Q: What does ωB97M-V/SMD//B3LYP-D4 give for the second transition state in the aqueous oxidation of the Ge-Ge bond of GeHF2-GeH3 (a cluster model of germanium) by HO2⁻ (3 further explicit waters, etchant at 1 mol/L, multistep oxidation; at this point: Ge-O forms, Ge-Ge breaks, O-O breaks and H transfer) (remark: probably too high, as this functional overestimates saddles with a long O-O bond)?
A: The Ge-Ge WBO (bond to leaving group) is 0.59, the IAO charge on the central Ge atom is 1.28 e and the intrinsic atomic orbital (IAO) charge of the departing germanium is 0.27 e.

Task: estimate the ωB97M-V/SMD//B3LYP-D4 result for the second transition state in the aqueous cleavage of the Ge-Ge bond of GeHF2-GeH3 (a cluster model of germanium) by F⁻ (3 further explicit waters, etchant at 1 mol/L, associative path; at this point: Ge-O forms).
Answer: Ge-Ge WBO (bond to leaving group) 0.90, IAO charge on the central Ge atom 1.19 e, intrinsic atomic orbital (IAO) charge of the departing germanium 0.22 e and WBI of the forming Ge–O bond 0.13

Task: estimate the ωB97M-V/SMD//B3LYP-D4 result for the first transition state in the aqueous oxidation of the Ge-Ge bond of Ge(OH)3-GeH3 (a cluster model of germanium) by H2O2 (3 further explicit waters, etchant at 1 mol/L, multistep oxidation; at this point: Ge-O forms and 2 H transfers).
Answer: Ge-Ge WBO (bond to leaving group) 0.89, IAO charge on the central Ge atom 1.32 e, intrinsic atomic orbital (IAO) charge of the departing germanium 0.24 e and WBI of the forming Ge–O bond 0.38

Q: What does ωB97M-V/SMD//B3LYP-D4 give for the second transition state in the aqueous cleavage of the Ge-Ge bond of GeH(GeH3)F-GeH3 (a cluster model of germanium) by water (3 further explicit waters, in pure water, associative path; at this point: Ge-Ge breaks and H transfer)?
A: The Ge-Ge WBO (bond to leaving group) is 0.14, the IAO charge on the central Ge atom is 1.03 e and the intrinsic atomic orbital (IAO) charge of the departing germanium is -0.35 e.

Task: estimate the ωB97M-V/SMD//B3LYP-D4 result for the first intermediate in the aqueous cleavage of the Ge-Ge bond of GeH(OH)2-GeH3 (a cluster model of germanium) by F⁻ (3 further explicit waters, etchant at 1 mol/L, associative path; at this point: adduct).
Answer: Ge-Ge WBO (bond to leaving group) 0.93, IAO charge on the central Ge atom 1.05 e, intrinsic atomic orbital (IAO) charge of the departing germanium 0.25 e and WBI of the newly formed Ge–F bond 0.30

Task: estimate the ωB97M-V/SMD//B3LYP-D4 result for the transition state in the aqueous oxidation of the Ge-Ge bond of GeH2(GeH3)-GeH3 (a cluster model of germanium) by H2SO5 (3 further explicit waters, etchant at 1 mol/L, its parts already together, one-step oxidation; at this point: 2 Ge-O bonds form, Ge-Ge breaks and O-O breaks) (remark: probably too high, as this functional overestimates saddles with a long O-O bond).
Answer: Ge-Ge WBO (bond to leaving group) 0.75, IAO charge on the central Ge atom 0.21 e, intrinsic atomic orbital (IAO) charge of the departing germanium 0.37 e and WBI of the forming Ge–O bond 0.20

Task: estimate the ωB97M-V/SMD//B3LYP-D4 result for the transition state in the aqueous cleavage of the Ge-Ge bond of GeH(GeH3)(SiH3)-GeH3 (a cluster model of SiGe) by HF2⁻ (3 further explicit waters, etchant at 1 mol/L, direct path with no adduct; at this point: Ge-F forms, Ge-Ge breaks and H transfer).
Answer: Ge-Ge WBO (bond to leaving group) 0.08, IAO charge on the central Ge atom 0.52 e, intrinsic atomic orbital (IAO) charge of the departing germanium -0.22 e and WBI of the forming Ge–F bond 0.52

Task: estimate the ωB97M-V/SMD//B3LYP-D4 result for the second intermediate in the aqueous cleavage of the Ge-Ge bond of GeHF2-GeH3 (a cluster model of germanium) by HF2⁻ (3 further explicit waters, etchant at 1 mol/L, associative path; at this point: adduct).
Answer: Ge-Ge WBO (bond to leaving group) 0.90, IAO charge on the central Ge atom 1.18 e and intrinsic atomic orbital (IAO) charge of the departing germanium 0.21 e

Task: estimate the ωB97M-V/SMD//B3LYP-D4 result for the first intermediate in the aqueous cleavage of the Ge-Ge bond of GeH(GeH3)F-GeH3 (a cluster model of germanium) by HF (3 further explicit waters, etchant at 1 mol/L, associative path; at this point: adduct).
Answer: Ge-Ge WBO (bond to leaving group) 0.97, IAO charge on the central Ge atom 0.63 e and intrinsic atomic orbital (IAO) charge of the departing germanium 0.27 e

Task: estimate the ωB97M-V/SMD//B3LYP-D4 result for the first transition state in the aqueous cleavage of the Ge-Ge bond of Ge(GeH3)(OH)2-GeH3 (a cluster model of germanium) by HCl (3 further explicit waters, etchant at 1 mol/L, its parts already together, direct path with no adduct; at this point: Ge-Cl forms and Ge-Ge breaks).
Answer: Ge-Ge WBO (bond to leaving group) 0.13, IAO charge on the central Ge atom 1.12 e, intrinsic atomic orbital (IAO) charge of the departing germanium -0.36 e and WBI of the forming Ge–Cl bond 0.81